crystal	theory	formation energy from the elements [eV atom⁻¹]
marcasite-type RuN$_{2}$	WC	-0.08